Computed values

According to optB86b-vdW on r²SCAN geometries, a chromium interstitial defect in TiSi2 (titanium silicide) [Cmcm] (remark: not checked against measurements) has an E_sol(Cr) vs. bulk Cr of 1.83 eV.
At the RPBE on r²SCAN geometries level, Bi on N's site in TaN [P-6m2] (rich limits set by the pure elements or spontaneous vacancies, ignoring other compounds) (remark: not checked against measurements) shows a Bi impurity formation energy in the Ta-rich limit, referenced to bulk Bi of 11.00 eV and a Bi impurity formation energy in the N-rich limit, referenced to bulk Bi of 12.89 eV.
According to RPBE on rescaled r²SCAN geometries, P at a vacancy trap on the Ta sublattice of Ta2N (tantalum nitride) [P-31m] (P in a Ta vacancy surrounded by 5 Ta and 1 N, N host atoms displaced from ideal sites, vacancy creation included, P supplied from P2 gas, removed Ta to pure Ta) (remark: not checked against measurements) has a solution energy without ZPE correction of 1.60 eV and a solution energy E_sol with r²SCAN ZPE of 1.65 eV.
At the PBEsol on r²SCAN geometries level, germanium interstitial in amorphous SiBCN with 8% hydrogen (q = +2 e, Fermi level in mid-gap, arithmetic mean over the global-minimum sites of the cells) (remark: not checked against measurements; the glass is a bond-switching model; the guest binds to a flaw of the glass in some cells; the glass settled further in some cells; this method may prefer other sites) shows an incorporation energy with respect to bulk Ge of 0.96 eV and an E_sol vs. isolated Ge atom of -3.19 eV.
At the r²SCAN level, rhodium incorporated on the aluminum sublattice in Pt-Al compound PtAl2 [Fm-3m] (chemical potentials bounded by the elemental phases or spontaneous vacancy formation, competing compounds not considered) (remark: not checked against measurements) shows a Rh impurity formation energy in the Pt-rich limit, referenced to bulk Rh of -0.13 eV and a Rh impurity formation energy in the Al-rich limit, referenced to bulk Rh of 1.32 eV.
At the RPBE on r²SCAN geometries level, indium incorporated on the aluminum sublattice in Ru-Al compound Ru2Al3 [I4/mmm] (most favorable crystallographically distinct site, rich conditions limited only by the pure elements or spontaneous vacancies, no other intermetallics or compounds included) (remark: not checked against measurements) shows an In impurity formation energy in the Ru-rich limit, referenced to bulk In of 0.62 eV and an In impurity formation energy in the Al-rich limit, referenced to bulk In of 1.74 eV.
According to PBE0-D3(BJ) on r²SCAN+rVV10 geometries, one NO molecule in amorphous TiSi2O6 (at one cell's lowest site, centred 2.79 Å from the nearest atom of the undisturbed glass, closest contact N to Ti 2.64 Å) (remark: not checked against measurements; a learned potential made the glass; the search can miss sites where the gas takes an electron or reacts) has a solution energy (relative to the free gas, negative if bound) of -0.34 eV.
At the r²SCAN level, Mn on Mo's site in MoP [P-6m2] (remark: not checked against measurements) shows a dissolution energy of Mn with elemental bulk Mn and Mo as reference states of 0.90 eV.
At the optB86b-vdW on r²SCAN geometries level, platinum incorporated on the nickel sublattice in Ni-Al compound Ni2Al3 [P-3m1] (chemical potentials bounded by the elemental phases or spontaneous vacancy formation, competing compounds not considered) (remark: not checked against measurements) shows a Pt impurity formation energy in the Ni-rich limit, referenced to bulk Pt of -0.72 eV and a Pt impurity formation energy in the Al-rich limit, referenced to bulk Pt of -2.27 eV.
According to optB86b-vdW on r²SCAN geometries, a molybdenum interstitial defect in VN (vanadium nitride) [P-6m2] (remark: not checked against measurements; it pushes an atom of V off its site) has an E_sol(Mo) vs. bulk Mo of 10.36 eV.
At the PBEsol on r²SCAN geometries level, Mn on C's site in W2C [P-31m] (the lowest of the inequivalent sites, rich limits set by the pure elements or spontaneous vacancies, ignoring other compounds) (remark: not checked against measurements) shows a Mn impurity formation energy in the W-rich limit, referenced to bulk Mn of 3.46 eV and a Mn impurity formation energy in the C-rich limit, referenced to bulk Mn of 3.67 eV.
According to PBEsol on r²SCAN geometries, beryllium incorporated on the nitrogen sublattice in HfN (hafnium nitride) [Fm-3m] (chemical potentials bounded by the elemental phases or spontaneous vacancy formation, competing compounds not considered) (remark: not checked against measurements) has a Be impurity formation energy in the Hf-rich limit, referenced to bulk Be of 1.36 eV and a Be impurity formation energy in the N-rich limit, referenced to bulk Be of 3.25 eV.